crystal & symmetry & system & method & remark & result \\
\hline
gas-phase dissociation PtF(acac)⁻ → Pt(acac) + F⁻ & - & acac: acetylacetonato & ωB97M-V//ωB97X-D3(BJ) & not checked against measurements & dissociation energy D_0 2.96 eV \\
reaction in water from reactants SiF$_{3}$(NHSiF$_{3}$) and H$_{3}$PO$_{4}$ to products SiF$_{3}$(NH$_{2}$) and SiF$_{3}$(OP(O)(OH)$_{2}$) & - & pure water as a continuum only, non-dissociated solutes at 1 mol/L & ωB97M-V/C-PCM//B3LYP-D4 & checked against only a few measurements & G(products) − G(reactants) at 25 °C -31.8 kJ/mol \\
amorphous InGaO_x (In/Ga = 1/2) & - & O atom (bonded to 1 In and 3 Ga; 2.42 Å from the defect) at an O vacancy (charge +2; the missing O was bonded to 3 In and 1 Ga; nearest metals In at 2.3 Å, In at 2.3 Å, Ga at 2.5 Å, In at 2.9 Å and Ga at 3.6 Å) & DFT-r2SCAN & not checked against measurements; a learned potential made the glass; includes a lasting rearrangement of the glass; without the cell's charged background, about 0.2 eV higher per unit of positive charge; with the core hole its sign may differ & initial-state O 1s core-level binding energy shift relative to the O average in the defect-free film 0.33 eV; O 1s binding energy shift in the initial-state approximation, relative to the same atom without the defect 0.21 eV \\
Si(110), with one H on each top Si atom, then modified (added HCl: 1.6 per nm²) & - & recoil ejection of SiHCl2 from the surface, kick along the outward normal to the group SiHCl2 as a whole, which has 1 Si-Si bond to the surface and whose Si lies 1.09 Å below the highest atom, 1.25 nm² cell at 0 K & DFT-r2SCAN & this method missed its lab check on differences between elements' cohesive energies & unrelaxed binding energy of SiHCl$_{2}$ (cost of removal as a neutral unit, all atoms fixed) 2.79 eV \\
aminated (001) surface of monoclinic HfO$_{2}$ with 3.8 bridging NH$_{2}$ and 3.8 bridging OH groups per nm² & - & O atom (bonded to H and C, and to Hf of the surface; accepting an H bond from N, donating an H bond to O) of intact adsorbed MeOH, adsorbed at an areal density of 0.95/nm² & r2SCAN ΔSCF on r2SCAN+rVV10 geometries & its lab check passed, but had no case like this; the surface is metastable, as it has a lower form & BE(O 1s) relative to E$_{vac}$ of the surface prior to adsorption (single-line experimental calibration) 538.15 eV; ΔBE(O 1s) vs. the substrate peak 3.44 eV; initial-state component of the O 1s binding energy shift with respect to the substrate line 1.93 eV; final-state term of ΔE$_{B}$(O 1s) relative to the substrate peak 1.51 eV \\
H-decorated O vacancy near the interface of amorphous La$_{2}$O$_{3}$ on amorphous SiO$_{2}$ & - & 2.4 Å from interface 1 on the amorphous La$_{2}$O$_{3}$ side & HISS & one site in one model; the glass itself may hold the carrier; the same calculation in HSE06 missed its lab check & thermodynamic transition level ε(+1/0) relative to the valence band maximum of amorphous La$_{2}$O$_{3}$ 4.58 eV \\
Mg replacing Al near the interface of an amorphous Al$_{2}$O$_{3}$ layer on amorphous InGaZnO$_{4}$ & - & layer: amorphous Al$_{2}$O$_{3}$, distance from interface 2: 0.5 Å, bonded atoms: 4 O & DFT-HSE06 & one site in one model & total spin moment in charge state -1 0.00 Bohr magnetons; nearest-neighbor distance of the Mg atom, to O, charge state -1 1.868 Å; IAO charge of the Mg atom, charge state -1 1.68 e \\
a C dangling bond (backed by three Si) with added OH near the interface of Al2O3 on 4H-SiC(0001) & - & 1.1 Å into the 4H-SiC from interface 2, the C face, (000-1), of 4H-SiC against Al2O3 & HISS & one site in one model; shallow levels aren't counted; a lower structure may be missing; the passivant also bonds to other atoms; the passivant doesn't stay bonded at the defect; the defect moves or rebonds away from this site; its depth differs with its charge & thermodynamically stable charge state with E$_{F}$ at the 4H-SiC valence band maximum 1 e; equilibrium charge state at E$_{F}$ = E$_{C}$ in 4H-SiC 0.00 e \\
amorphous InZnO_x (In/Zn = 1/3) & - & O atom (neighbours Zn at 1.98 Å (which has 4 O), Zn at 2.02 Å (4 O), In at 2.17 Å (5 O), In at 2.37 Å (6 O)), pristine, quenched model 6, 1 eV broadening, energies calibrated against the measured ZnO peak & r2SCAN with a full core hole & such values missed their lab check; a learned potential made the glass & O K-edge onset energy (σ = 0.25 Mb) 531.51 eV; O K-edge absorption centroid position in the 528–548 eV window 538.07 eV; X-ray absorption peak energy E$_{p}$ (O K edge, 1st of 3 peaks) 533.6 eV; O K-edge photoabsorption peak location (no. 2 of 3) 537.0 eV; energy position of peak 3 of 3 in the O K-edge absorption spectrum 541.4 eV \\
Si$_{0.5}$Ge$_{0.5}$(100)-(2×1):Cl (one Cl per dimer atom) & - & etch step (*Ge)(*Si)GeCl2 → the surface without it + GeCl2(g) (GeCl2 leaving; once the site has reacted with 1 HCl), at the Ge that starts bonded to Cl at 2.17, Cl at 2.18, Si at 2.41 and Ge at 2.45 Å, whose 2.41 Å bond breaks, whose 2.45 Å bond breaks, 1.22 nm² cell & r2SCAN+rVV10 & this method missed its lab check on desorption; includes the strain of a crowded layer; one random arrangement of the alloy & ΔE for the reaction giving separated products 1.92 eV; desorption energy E$_{des}$ of the volatile product 0.61 eV \\
gaseous SiH3(NEtMe) & - & name: (ethylmethylamino)silane & G0W0@ωB97X-D3(BJ)//ωB97X-D3(BJ) & not checked against measurements & electron binding energy of occupied level 11, numbered downward from the highest with degenerate levels taken together 20.1 eV; electron binding energy of occupied level 12, numbered downward from the highest with degenerate levels taken together 22.0 eV; electron binding energy of occupied level 13, numbered downward from the highest with degenerate levels taken together 24.1 eV; electron binding energy of occupied level 14, numbered downward from the highest with degenerate levels taken together 27.9 eV \\
amorphous In-Ga-Zn-O (In:Ga:Zn = 1:2:1) & - & O atom (neighbours Ga at 1.85 Å (which has 5 O), Zn at 1.93 Å (5 O), In at 2.06 Å (6 O)), pristine, quenched model 8, 1 eV broadening, energies calibrated against the measured ZnO peak & r2SCAN with half a core hole & such values missed their lab check; a learned potential made the glass & O K-edge onset energy (σ = 0.25 Mb) 532.31 eV; O K-edge absorption centroid position in the 528–548 eV window 538.78 eV; X-ray absorption peak energy E$_{p}$ (O K edge, 1st of 2 peaks) 536.5 eV; O K-edge photoabsorption peak location (no. 2 of 2) 545.4 eV \\
reaction Hf(CpH)(NH2)Cl* → Hf(CpH)Cl* + NH2* on Hf/N-terminated HfN(100) & - & - & rev-vdW-DF2 & this method missed its lab check & intrinsic activation energy of the surface step, from the adsorbed reactant 1.17 eV \\
amorphous InZnO_x (In/Zn = 5/1) & - & O atom (bonded to 3 In; 2.52 Å from the defect) at interstitial H (charge -1; as H on metal; nearest metals In at 1.7 Å, In at 1.8 Å, In at 2.7 Å, Zn at 3.4 Å and Zn at 3.6 Å) & DFT-r2SCAN & not checked against measurements; a learned potential made the glass; usually not the lowest form at this charge; without the cell's charged background, about 0.2 eV higher per unit of positive charge; with the core hole its sign may differ & initial-state O 1s core-level binding energy shift relative to the O average in the defect-free film -0.09 eV; O 1s binding energy shift in the initial-state approximation, relative to the same atom without the defect 0.04 eV \\
bare Co(0001) & - & ordered monolayer of the phosphonic acid C12H24F3O3P (R-PO(OH)2 → RPO3H* + ½ H2, R = 12,12,12-trifluorododecyl), 4.76 molecules per nm², 1 per cell & optB88-vdW on rev-vdW-DF2 geometries & this kind of calculation missed its lab check; such changes were mostly too negative; noisy by about 0.05 eV & work function shift relative to the uncoated surface -0.41 eV \\
rhombohedral LaAlO$_{3}$ & - & B$_{Al}$ & DD-RSH-CAM & a further charge may be stable & lowest stable charge state q 0.00 e \\
HfZrO$_{4}$ & Pc & (Si$_{Hf}$–Si$_{Hf}$) defect complex, polar orthorhombic phase, Hf and Zr in alternate (001) planes, charge +1, spin 1/2, about C1 symmetry, nucleus: Si with 5 O at 1.68 to 1.81 Å, part of the defect, 1.81 Å from the atom with the most spin & DFT-HSE06 & a lower, rearranged state exists; the isotropic part lacks core polarization & ²⁹Si principal hyperfine coupling constant (smallest in magnitude) 31.4 MHz; ²⁹Si hyperfine parameter A$_{2}$ (principal values ordered by magnitude) 32.4 MHz; largest-magnitude principal component of A(²⁹Si) 33.3 MHz \\
[Cu(C$_{6}$H$_{5}$O$_{3}$)(H$_{2}$O)] in aqueous solution & - & distorted T-shaped, singlet, ligand bound by 1 carbonyl O and 1 phenolic O; ligand, in any protonation state: maltolate & B3LYP-D4/C-PCM with no outer waters & - & largest harmonic vibrational wave number ν̃ 3814 cm^-1 \\
In$_{2}$O$_{3}$ in the amorphous state & - & In atom (bonded to 5 O; 3.16 Å from the defect) at an O vacancy holding two H (charge +2; as one H on metal and a hydroxyl; the missing O was bonded to 4 In; nearest metals In at 2.1 Å, In at 2.1 Å, In at 2.4 Å, In at 2.6 Å and In at 3.5 Å) & HSE06 on r2SCAN geometries & such values missed their lab check, which had only other elements; a learned potential made the glass; the sign means little, as η is near 1 & ¹¹⁵In nuclear quadrupole coupling constant (C_Q) -197 MHz \\
amorphous Ga-Zn oxide (Ga:Zn = 1:1) & - & O atom (bonded to 2 Ga and 1 Zn; 2.81 Å from the defect) at interstitial H (charge -1; as H on metal; nearest metals Ga at 1.6 Å, Zn at 1.7 Å, Zn at 2.7 Å, Ga at 2.7 Å and Ga at 3.2 Å) & LAK on r2SCAN geometries & such values missed their lab check; a learned potential made the glass; usually not the lowest form at this charge; includes a lasting rearrangement of the glass & ¹⁷O quadrupolar coupling constant C_Q 5.55 MHz \\
orthorhombic (Pca2_1) HfO$_{2}$(001) ferroelectric capacitor with Mo(110) electrodes at zero bias & - & 8 cation planes thick, bcc Mo strained to fit the film, abrupt single-domain model, polarization counted from cubic fluorite, with 1/2 H added for each outermost cation at its top interface, polarized away from the top interface & LDA on r2SCAN+rVV10 geometries & not checked against measurements & normal component of the electric field within the film (negative if directed against the polarisation) 3.0 MV/cm \\
β-Si$_{3}$N$_{4}$(0001) with 6.0 NH$_{2}$/nm² and 6.0 NH/nm² & - & band of the N-H stretch of hydrogen-bonded NH2 bonded to Hf and Si (the higher in wavenumber of 2 such; one mode per cell) at the reacting site before the step N-HfCl2(NH2)* + NH3 → N-HfCl(NH2)2* + HCl (earlier: HfCl4 binds at N-H and loses Cl as HCl, then NH3 replaces the grafted group's Cl with NH2, releasing HCl), 1.5 nm² surface cell & r2SCAN+rVV10 & such values missed their lab check in r2SCAN+rVV10; rough for a hydrogen-bonded group & Morse-estimated fundamental ν$_{01}$ 3194 cm^-1 \\
amorphous Ga-Zn oxide (Ga:Zn = 5:1) & - & O atom (bonded to 2 Ga and 2 Zn; 3.28 Å from the defect) at an O vacancy holding one H (charge +1; as H on metal; the missing O was bonded to 3 Ga; nearest metals Ga at 1.8 Å, Ga at 2.3 Å, Ga at 3.1 Å, Zn at 3.1 Å and Ga at 3.5 Å) & DFT-r2SCAN & not checked against measurements; a learned potential made the glass; without the cell's charged background, about 0.2 eV higher per unit of positive charge; with the core hole its sign may differ & initial-state O 1s core-level binding energy shift relative to the O average in the defect-free film 0.36 eV; O 1s binding energy shift in the initial-state approximation, relative to the same atom without the defect 0.24 eV \\
ZrF$_{4}$ + (CH$_{3}$)$_{3}$CNH$_{2}$ → Zr((CH$_{3}$)$_{3}$CNH)F$_{3}$ + HF (protonolysis, gas phase) & - & - & collision-limit rate theory on r2SCAN-D4//ωB97X-D3(BJ) & the same calculation in ωB97M-V missed its lab check on rates; no saddle was found, and the real rate may be far lower & upper-bound log₁₀[k$_{∞}$(100 °C)/(cm³ molec⁻¹ s⁻¹)] -24.4; upper-bound log₁₀[k$_{∞}$(200 °C)/(cm³ molec⁻¹ s⁻¹)] -21.4; upper-bound log₁₀[k$_{∞}$(300 °C)/(cm³ molec⁻¹ s⁻¹)] -19.5; upper-bound log₁₀[k$_{∞}$(400 °C)/(cm³ molec⁻¹ s⁻¹)] -18.1 \\
cubic perovskite SrTiO$_{3}$ & - & vanadium on the Sr site & G0W0@r2SCAN + r2SCAN relaxation energies & less sure for a partly filled d or f shell; a charge may not be stable; the host's gap is unsure; not converged with the cell's size; not checked against measurements & (2+/3+) CTL above the VBM 1.53 eV \\
α-cristobalite SiO2(101) with 4.9 single silanols per nm² & - & band of the Si-O stretch of OH bonded to Ir and Si (one mode per cell) at the reacting site after the step O-H* + Ir(EtCp)(cod) → O-Ir(cod)* + EtCpH (cod = 1,5-cyclooctadiene), 1.6 nm² cell & r2SCAN+rVV10 & not checked against measurements; the product may have lower forms & surface-normal component of the infrared intensity per cell 39 km/mol \\
α-Al$_{2}$O$_{3}$ & R$\bar{3}$c & (Si$_{Al}$–H$_{i}$) defect complex, net magnetization 1 μB (q = +1), 0 μB (q = 0), metastable geometry for q = 0 & HISS & one charge is never the lowest (negative U); such barriers missed their lab check, and real ones can be far lower & classical electron capture barrier at charge +1 from the configuration coordinate diagram 0.36 eV; Marcus barrier for conduction-band electron capture by the +1 charge state 0.25 eV; ΔE$_{b}$ for hole capture, q = 0 (classical, from potential energy curves along the configuration coordinate) 0.71 eV; Marcus barrier for hole capture in charge state 0 0.59 eV \\
Ta_3 cluster on the clean wurtzite ZnO(10$\bar{1}$0) surface & - & putative global minimum, including any reaction with the surface & DFT-PBEsol & the same calculation in r2SCAN+rVV10 missed its lab check; may include a change of the surface itself; an atom lies within the surface; it reacts with the surface, and a lower structure may well be missing & energy gain per atom on clustering of isolated adatoms (positive if clustering is favourable) 0.05 eV; energy per atom relative to the bulk metal -0.57 eV \\
isolated slab with 6 metal-atom layers built from bulk P21/c HfO$_{2}$ in the ($\bar{1}$11) orientation & - & 2 Hf of the second cation layer replaced by La, with 1 O vacancy, per 44 Å² cell, no adsorbates & PBEsol on r2SCAN+rVV10 geometries & the same calculation in r2SCAN+rVV10 missed its lab check; includes a move of the O vacancy to the surface & E$_{seg}$ vs. slab center (negative favors segregation) -0.336 eV per La \\
amorphous In-Ga-Zn-O (In:Ga:Zn = 1:4:1) & - & O atom (bonded to 1 In, 1 Ga and 1 Zn; 2.64 Å from the defect) at interstitial H (charge -1; as H on metal; nearest metals Ga at 1.6 Å, Ga at 1.8 Å, Zn at 2.8 Å, Ga at 3.1 Å and In at 3.2 Å) & DFT-r2SCAN & such values missed their lab check; a learned potential made the glass; usually not the lowest form at this charge; the sign means little, as η is near 1 & ¹⁷O quadrupolar coupling constant C_Q 5.14 MHz; asymmetry parameter of the nuclear quadrupole interaction 0.90 \\
diamond (C) & - & (B$_{C}$–O$_{C}$) defect complex, charge 0, spin 1/2, about Cs symmetry, nucleus: C with 4 C at 1.53 to 1.55 Å, 2.32 Å from the atom with the most spin, mean of 2 alike & r2SCAN on HSE06 geometries & - & integrated spin magnetization in the atom's Voronoi volume 0.040 electrons \\
amorphous In-Ga-Zn oxide (In:Ga:Zn = 2:1:3) & - & O atom (bonded to 2 In and 1 Ga; 2.94 Å from the defect) at an O vacancy (charge +2; the missing O was bonded to 1 In and 3 Zn; nearest metals Zn at 1.9 Å, Zn at 2.1 Å, In at 2.5 Å, Zn at 2.6 Å and Zn at 3.1 Å) & DFT-r2SCAN & not checked against measurements; a learned potential made the glass; without the cell's charged background, about 0.2 eV higher per unit of positive charge; with the core hole its sign may differ & initial-state O 1s core-level binding energy shift relative to the O average in the defect-free film -0.25 eV; O 1s binding energy shift in the initial-state approximation, relative to the same atom without the defect 0.17 eV \\